Simulation summary

the reaction SiH2SiH2* → 2 SiH2* on Ni-terminated δ-Ni2Si(100) (axes b < a < c) precovered with 13.4 Si per nm², 1.05 nm² cell; rev-vdW-DF2 (remark: this method missed its lab check on clean surfaces' barriers; the barrier may be too high, as the path starts above the reactants' lowest state; the saddle has no imaginary mode on a rigid slab); reverse barrier referenced to the products adsorbed separately 1.04 eV; ETS(covered) − ETS(clean), both relative to the gas phase 1.92 eV
decomposition of surface-bound CH3OH to surface-bound CH2OH and H on Ru(0001) with 11.8 coadsorbed F atoms per nm², A = 1.02 nm²; optB88-vdW//rev-vdW-DF2 (remark: the same calculation in rev-vdW-DF2 missed its lab check on clean surfaces' barriers; the layer rearranges into a higher form than its reference, and a lower one may exist; the barrier may be too high, as the path starts above the reactants' lowest state); reverse barrier referenced to the products adsorbed separately 0.13 eV
surface reaction SiH4* → SiH3* + H* over Ir(211) in the presence of 1.6 adsorbed acac groups per nm², 1.82 nm² cell, acac: acetylacetonate; optB88-vdW//rev-vdW-DF2 (remark: the same calculation in rev-vdW-DF2 missed its lab check on clean surfaces' barriers; a bond is so stretched that an adsorbate may be little more than its pieces; the layer rearranges into a higher form than its reference, and a lower one may exist; an adsorbed state may be short-lived; the layer has a lower arrangement that the search missed; counts from the reactant's rearranged layer; the search may have missed a lower arrangement of the layer; the saddle is mainly another motion than the bond's breaking; further bonds break past the saddle); reverse barrier referenced to the products adsorbed separately 2.87 eV
decomposition of surface-bound SiH4 to surface-bound SiH3 and H on Mo(321) with 5.4 coadsorbed Si atoms per nm², A = 1.11 nm²; optB88-vdW//rev-vdW-DF2 (remark: the same calculation in rev-vdW-DF2 missed its lab check on clean surfaces' barriers; an adsorbed state may be short-lived); reverse barrier referenced to the products adsorbed separately 0.88 eV
reaction Si3H8* → SiH3SiH2* + SiH3* on Si-terminated PtSi(011) (axes b < a < c) precovered with 15.8 Si per nm², A = 1.58 nm²; RPBE//rev-vdW-DF2 (remark: the surface itself rearranges; the layer rearranges into a lower form than its reference; the search may have missed a lower arrangement of the layer); reverse barrier referenced to the products adsorbed separately 2.45 eV
elementary step Si3H8* ⟶ SiH3SiH2* + SiH3* on NbSi2(10-12) (Si termination) precovered with 7.8 CH3O/nm², A = 1.53 nm²; optB88-vdW//rev-vdW-DF2 (remark: the same calculation in rev-vdW-DF2 missed its lab check on clean surfaces' barriers; the surface itself rearranges; an adsorbed state may be short-lived; the layer rearranges into a higher form than its reference, and a lower one may exist; only an estimate, as no saddle converged); reverse barrier referenced to the products adsorbed separately 1.44 eV
decomposition of Si2H6* to SiH3SiH2* + H* over Co/Si-terminated CoSi(100) in the presence of preadsorbed atomic chlorine (8.5 atoms/nm²), A = 1.17 nm²; rev-vdW-DF2 (remark: this method missed its lab check on clean surfaces' barriers; the surface itself rearranges; the layer rearranges into a higher form than its reference, and a lower one may exist); reverse barrier referenced to the products adsorbed separately 0.55 eV
Si2H6* + Br* → SiH3SiH2* + HBr* step on Si-terminated Mo3Si(110) bearing a Br precoverage of 7.4 atoms per nm², A = 1.35 nm²; optB88-vdW//rev-vdW-DF2 (remark: the same calculation in rev-vdW-DF2 missed its lab check on clean surfaces' barriers; the layer rearranges into a higher form than its reference, and a lower one may exist; an adsorbed state may be short-lived; the barrier may be too low, as DFT didn't follow the whole path); reverse barrier referenced to the products adsorbed separately 1.09 eV
decomposition of surface-bound N2O to surface-bound NO and N on Rh(111) with 9.9 coadsorbed O atoms per nm², A = 1.01 nm²; r2SCAN+rVV10//rev-vdW-DF2 (remark: the same calculation in rev-vdW-DF2 missed its lab check on clean surfaces' barriers; the layer rearranges into a higher form than its reference, and a lower one may exist; the barrier may be far too high, as the path may not begin at the reactant's lowest pose; the search may have missed a lower arrangement of the layer; the saddle is mainly another motion than the bond's breaking; the slab's lower magnetic state isn't used); reverse barrier referenced to the products adsorbed separately 1.49 eV
the reaction SiH2I2* → SiHI2* + H* on Ni/Si-terminated NiSi(111) precovered with 7.8 Ni per nm², 1.16 nm² cell; r2SCAN+rVV10//rev-vdW-DF2 (remark: the same calculation in rev-vdW-DF2 missed its lab check on clean surfaces' barriers; an adsorbate has partly split; an adsorbed state may be short-lived; the path may rise further; only an estimate, as no saddle converged; further bonds break past the saddle; the top lies below the separated reactants or products); reverse barrier referenced to the products adsorbed separately -0.20 eV
reaction C6H6* → cyclo[CCHCHCHCHCH]* + H* on Ru/Si-terminated CsCl-type RuSi(110) precovered with 14.4 Si per nm², A = 0.97 nm²; rev-vdW-DF2 (remark: this method missed its lab check on clean surfaces' barriers; the surface itself rearranges); reverse barrier referenced to the products adsorbed separately 1.40 eV
Si2H6* → 2SiH3* step on Si-terminated TaSi2(10-12) + 11.8 Si/nm², A = 1.53 nm²; RPBE//rev-vdW-DF2; reverse barrier referenced to the products adsorbed separately 2.72 eV; TS energy vs. gas-phase reactant 1.53 eV